When the nearest metal to an H on metal at an O vacancy holding one H (charge -1; with two electrons trapped on metals) in InGaZnO4 (amorphous, quench rate = 270 K/ps) is calculated with LAK on r2SCAN geometries (remark: such values missed their lab check; a learned potential made the glass; most sites may ionize in a larger cell; some sites aren't minima in HSE06; some sites include a lasting rearrangement of the glass; most sites are probably less stable than at charge +1), the size of the quadrupole coupling C_Q of ⁷¹Ga (mean over 14 sites where that is Ga) is 21.7 MHz, the size of the quadrupole coupling C_Q of ⁷¹Ga (lowest of 14 sites where that is Ga) is 7.8 MHz, the size of the quadrupole coupling C_Q of ⁷¹Ga (highest of 14 sites where that is Ga) is 38.9 MHz, the scatter (1σ) of the size of the quadrupole coupling C_Q of ⁷¹Ga (over 14 sites where that is Ga) is 7.5 MHz and the size of the quadrupole coupling C_Q of ⁷¹Ga (mean over the 4 sites where it's bonded to 4 O and 1 H) is 18.4 MHz.